DFT results

compound; symmetry; functional; result
orthorhombic Cs1 F6 Mn2; Imma, no. 74; r²SCAN+U; "crystallographic density Dx 3.97 g/cm^3; energy above the convex hull of competing phases -12 meV atom⁻¹"
elpasolite K2NaCoF6; -; r²SCAN+rVV10; "crystallographic density Dx 3.49 g/cm^3; cohesion energy 4.16 eV/atom"
orthorhombic Al1 La1 Ni4; Cmmm, no. 65; DFT-r2SCAN; "crystallographic density Dx 7.57 g/cm^3; energy above the convex hull of competing phases -17 meV atom⁻¹; cohesion energy 4.77 eV/atom; DOS at the Fermi level 0.37 per eV per atom"
monoclinic C1 Cl1 La1 N2; P2_1/m, no. 11; DFT-r2SCAN; "crystallographic density Dx 4.43 g/cm^3; energy above the convex hull of competing phases -48 meV atom⁻¹; cohesion energy 5.95 eV/atom"